First-principles data

Crystal & Space group & Theory & Remark & Basal-plane ρe-ph at 300 K [μΩ cm] & Phonon-limited resistivity along the c axis at 300 K [μΩ cm] & λep & Electron mean free path at 300 K [nm] \\
\hline
tetragonal SiP & #107 & PBEsol & - & 2.963 & 23.32 & 0.292 & 25.93 \\
tetragonal strontium silver platinum germanide (SrAg2PtGe) & #107 & r2SCAN & - & 31.01 & 16.73 & 0.514 & 6.286 \\
hexagonal intermetallic MgAg3 & #194 & PBEsol & - & 3.623 & 2.675 & 0.175 & 32.19 \\
tetragonal strontium zinc gallium germanide (SrZn2GaGe) & #107 & r2SCAN & - & 13.43 & 29.23 & 0.356 & 12.53 \\
hexagonal intermetallic LaGaAl & #187 & r2SCAN & - & 36.16 & 66.31 & 0.526 & 4.668 \\
hexagonal intermetallic Hf2Al & #194 & r2SCAN & - & 49.55 & 34.77 & 0.524 & 3.214 \\
tetragonal intermetallic Zr2PdAg3In2 & #115 & r2SCAN & - & 26.25 & 25.22 & 0.282 & 8.776 \\
tetragonal intermetallic IrRh3 & #123 & r2SCAN & - & 5.757 & 5.929 & 0.401 & 7.330 \\
CoSe & P63/mmc & r2SCAN & - & 41.49 & 20.79 & 0.536 & 3.803 \\
tetragonal intermetallic WCu & #123 & PBEsol & - & 10.05 & 23.05 & 0.590 & 5.703 \\
tetragonal intermetallic NbZnIn2 & #123 & r2SCAN & - & 40.78 & 38.37 & 0.779 & 4.062 \\
tetragonal intermetallic HfZrAg & #107 & r2SCAN & - & 21.55 & 19.47 & 0.231 & 10.43 \\
MgMoRu2 & P4/mmm & r2SCAN & - & 19.79 & 54.29 & 0.929 & 10.48 \\
Ti2Ge & P4/nmm & r2SCAN & - & 31.63 & 106.6 & 0.483 & 3.257 \\
La2Zr3Zn2 & R3m & PBEsol & doubtful & 133.8 & 339.9 & 0.579 & 2.674 \\
hexagonal V4AlC2P & #187 & r2SCAN & - & 14.44 & 68.06 & 0.171 & 10.86 \\